baddeleyite-type hafnium dioxide, substitutional Nb impurity at the Hf site neighboring an interstitial H atom, net magnetization 0 μB (q = 0), 1 μB (q = -1) by r²SCAN (remark: this method missed its lab check) -> transition level ε(0/-1) measured from the VBM 3.59 eV, transition level ε(0/-1) measured down from the CBM 0.99 eV